At the GGA-PBEsol level, α-MgH$_{2}$ (P4$_{2}$/mnm) (+4.5% shear, axes [001] and [100]) shows a G$_{VRH}$ of 32.30 GPa, an E$_{VRH}$ of 80.16 GPa, an energy relative to the unstrained structure of 2.310 meV/atom, a shearing stress of 1.635 GPa and a Poisson's ratio (Hill) of 0.241.

At the GGA-PBEsol level, InAl$_{2}$NAs$_{2}$ (I-4m2) shows a lattice constant a of 3.841 Å, a lattice parameter c of 15.43 Å, a density of 4.854 g/cm³ and an average nearest-neighbor distance ⟨d$_{NN}$⟩ of 2.254 Å.